Calculated properties

When CaF2 (P42/mnm) is calculated with r²SCAN+D4, the energy difference ΔE with respect to the fluorite structure is 88.32 meV per atom.
When cubic BaF2 (Fm-3m, cubic) (C2/m before relaxation) is calculated with PET-MAD-S 1.6 (machine-learned potential), the energy difference ΔE with respect to the fluorite structure is 0.790 meV per atom.